Computed values

When lanthanum substituting for yttrium (La<sub>Y</sub>) in YFeSi (P4/nmm, No. 129) (1 of 8 replaced) is calculated with vdW-DF-C09 (remark: doubtful: it includes the strain energy of another functional's geometry), the substitutional energy is 0.48 eV.

When a neutral silicon interstitial (Si<sub>i</sub>) in X2-Sc<sub>2</sub>SiO<sub>5</sub> (32 atoms/cell) is calculated with RS-DDH, the calculated energy gap between occupied and unoccupied states is 3.033 eV.

When a neutral V interstitial in VAl2Cl8 (C2/c) (44-atom cell, from the pure elements) is calculated with LDA (remark: doubtful: it includes the strain energy of another functional's geometry), the defect formation energy is 2.59 eV.

When antimony substituting for bismuth (Sb<sub>Bi</sub>) in Ba<sub>2</sub>Au<sub>7</sub>Bi (P-4m2, No. 115) (1 of 4 replaced) is calculated with r2SCAN+rVV10, the average DOS within approximately ±0.4 eV of the Fermi level is 0.308 states/eV per atom.

We ran HSE06 on Ru<sub>3</sub>Rh<sub>4</sub>Co<sub>7</sub> (P3m1, No. 156) and found that its average DOS within approximately ±0.4 eV of the Fermi level is 0.576 states/eV per atom, its spin polarisation near the Fermi level is -3.93 % and its largest single-site spin moment (m<sub>max</sub>) is 2.236 μB.

We ran PBEsol on ordered Hg<sub>0.25</sub>Mg<sub>0.25</sub>Zn<sub>0.5</sub>Te (Pm, No. 6) and found that its harmonic mean of the directional hole effective masses is 0.184 m0, its G<sub>Hill</sub> is 17.29 GPa, its Hill-averaged Young's modulus is 45.90 GPa, its Γ-point frequency of the computational cell's topmost phonon branch is 258.8 cm-1, its HgZn<sub>3</sub>Te<sub>4</sub>–HgMg<sub>3</sub>Te<sub>4</sub> mixing energy (Pmm2 endmembers as reference) is 6.402 meV atom⁻¹ and its Poisson's ratio from the Hill-averaged bulk and shear moduli is 0.327.

When ruthenium substituting for copper (Ru<sub>Cu</sub>) (site 1 of 3) in Cu<sub>2</sub>C<sub>3</sub>S<sub>3</sub> (P-1, No. 2) (1 of 8 replaced) is calculated with PBEsol, the average DOS within approximately ±0.4 eV of the Fermi level is 0.278 states/eV per atom, the spin polarisation near the Fermi level is -4.33 %, the net magnetic moment of the simulation cell (spin only) is 0.704 μB and the largest single-site spin moment (m<sub>max</sub>) is 0.420 μB.

We ran RS-DDH on Ba2CaPd3O6 (Fmmm) and found that its calculated largest gap near E<sub>F</sub> is 3.398 eV and its calculated energy gap between occupied and unoccupied states is 3.398 eV.

When zinc substituting for silver (Zn<sub>Ag</sub>) in Pt<sub>3</sub>Ag (I4/mmm, No. 139) (1 of 8 replaced) is calculated with r2SCAN, the substitutional energy is -1.46 eV.

We ran r2SCAN on In3GaAl8As12 (Cm) and found that its harmonic mean of the directional hole effective masses is 0.220 m0 and its InAl<sub>2</sub>As<sub>3</sub>–GaAl<sub>2</sub>As<sub>3</sub> mixing energy (Imm2 endmembers as reference) is 2.595 meV atom⁻¹.

When FePt<sub>3</sub>Ni<sub>3</sub> (R3m, No. 160) is calculated with PBEsol, the volume is 12.9 Å³/atom.

We ran BEEF-vdW on a (110)-oriented Ca<sub>3</sub>Pd<sub>2</sub>Ag surface (P4/mmm, No. 123) (10.0 Å thick layer) and found that its average DOS within approximately ±0.2 eV of the Fermi level is 0.323 states/eV per atom.

We ran HSE06 on a (11-20)-oriented La<sub>2</sub>NiCuO<sub>6</sub> surface (R-3, No. 148) (5.4 Å thick layer) (remark: doubtful) and found that its EA is 5.96 eV.

When neutral tellurium on the selenium site (Te<sub>Se</sub>) (site 2 of 3) in ordered In<sub>0.5</sub>Ga<sub>0.5</sub>Se<sub>0.75</sub>Te<sub>0.25</sub> (Cm, No. 8) (48 atoms/cell) is calculated with r2SCAN+D3(BJ), the mean outward NN displacement Δr around the defect is 0.077 Å and the maximum displacement of a host atom from its unrelaxed position is 0.084 Å.

When YRu<sub>2</sub>CP (C2/c, No. 15) is calculated with AM05, the average DOS within approximately ±0.4 eV of the Fermi level is 0.368 states/eV per atom.

When HfTiMoNi (F-43m) is calculated with SOGGA, the average DOS within approximately ±0.4 eV of the Fermi level is 0.658 states/eV per atom.